| Compound | Space group | Method | Result |
|---|---|---|---|
| trigonal As$_{2}$O$_{8}$RbSb | P$\bar{3}$, #147 | r2SCAN meta-GGA | electron occupation of the 4p subshell per rubidium atom 6.0; Rb 4p-band center vs. VBM (occupied states) -7.65 eV; electron occupation of the 5s subshell per antimony atom 0.7; Sb 5s-band center vs. VBM (occupied states) -9.13 eV; electron occupation of the 5p subshell per antimony atom 1.1; Sb 5p-band center vs. VBM (occupied states) -5.81 eV |
| Sc2HfRu3Si3 | Amm2 | r2SCAN meta-GGA | electron occupation of the 3d subshell per scandium atom 1.9; barycentre of the filled part of the Sc 3d band referenced to the Fermi energy -2.40 eV; electron occupation of the 5d subshell per hafnium atom 3.1; barycentre of the filled part of the Hf 5d band referenced to the Fermi energy -2.95 eV; electron occupation of the 4d subshell per ruthenium atom 7.4; barycentre of the filled part of the Ru 4d band referenced to the Fermi energy -2.76 eV |